Simulation summary

Compound, Case, Functional, Remark, O 1s XPS binding energy shift (initial-state approximation) referenced to the mean of all O sites in the defect-free film [eV], "O 1s binding energy shift without final-state effects, relative to the same atom in the absence of the defect [eV]"
amorphous InGaZnO_x (In/Ga/Zn molar ratio 2/1/3), "O atom (bonded to 1 Ga and 2 Zn; 2.90 Å from the defect) at interstitial H (charge -1; as a hydroxyl; nearest metals Ga at 2.3 Å, Zn at 2.6 Å, Ga at 2.6 Å, In at 2.8 Å and In at 2.8 Å)", r2SCAN meta-GGA, "not checked against measurements; a learned potential made the glass; metals trap two of the electrons, and in HSE06 such forms are almost never as stable as charge +1; includes a lasting rearrangement of the glass; without the cell's charged background, about 0.2 eV higher per unit of positive charge; with the core hole its sign may differ", 0.13, 0.07